PBEsol run on Al-site Cl at the [1-10] symmetric tilt Σ3 (112) grain boundary in CsCl-type RuAl, one solute atom per 0.87 nm² (remark: not checked against measurements) finished: segregation energy at the most stable site, relative to a substitutional site in bulk RuAl (negative = favorable segregation) = -0.85 eV